{"formula": "m-ZrO2", "case": "Si_Zr–Si_Zr center, charge -1, spin 1/2, about C1 symmetry, nucleus: Zr with 7 O at 2.02 to 2.29 Å, 3.26 Å from the atom with the most spin", "xc": "r2SCAN on HSE06 geometries", "remark": "hardly checked against measurements for such a metal; this charge is never the stable one; much of the isotropic part may be the PAW potential's error; the isotropic part is numerically unsure by about 3 MHz; the orbital term is left out, and may be large; the isotropic part lacks core polarization; in a test radical the isotropic part was over 25% off the all-electron value", "isotropic hyperfine parameter a for zirconium-91 [MHz]": 18.7}